Within DD-RSH-CAM, CdGe2O5 (C2/c, no. 15) is found to have a calculated band gap of 5.18 eV.